Computed values

1. MoSeS (P3̄m1), neutral S-on-Mo antisite defect (next to 6 Se), pure-element reservoirs, 36-atom supercell: PET-OMat-S+D3(BJ) (machine-learned potential) ΔEf 5.13 eV
2. lithium zirconium fluoride Li₂ZrF₆ (P3̄1m), neutral interstitial Cu, pure-element reservoirs, 27-atom supercell: DFT-PBEsol ΔEf 4.94 eV
3. beta-Si₃N₄, neutral Si vacancy defect, Si-rich limit, 28-atom supercell: DFT-PBEsol ΔEf 11.92 eV
4. Li₆VCl₈ Suzuki phase, neutral Cl vacancy defect (5-fold site), pure-element reservoirs, 30-atom supercell: DFT-r2SCAN ΔEf 4.48 eV
5. PbSi5C6 (Pm), neutral C vacancy (site 1 of 6), 24-atom cell, from the pure elements: PBE+D3(BJ) (remark: doubtful: it includes the strain energy of another functional's geometry) ΔEf 1.67 eV
6. GeBi4Te7 (P-3m1), neutral Ge-on-Bi antisite (site 1 of 2), 36-atom cell, from the pure elements: rVV10 ΔEf 0.74 eV
7. SnGeSi₈ (R3m), neutral interstitial Cu, pure-element reservoirs, 30-atom supercell: DFT-r2SCAN (remark: doubtful: it includes the strain energy of another functional's geometry) ΔEf 1.56 eV
8. BaSrNb2O6 (P4/mmm), neutral Ba-on-Nb antisite, 30-atom cell, from the pure elements: DFT-PBE (remark: doubtful) ΔEf 2.64 eV